Simulation summary

According to r2SCAN meta-GGA, NaGaH4 (P3121) has a shear modulus of elasticity of 8.8 GPa and a Young's modulus (Y) of 22 GPa.
At the r2SCAN meta-GGA level, ZnMn2GeN4 (I-42m, #121) shows a net magnetic moment μ of 1.00 μ_B/atom.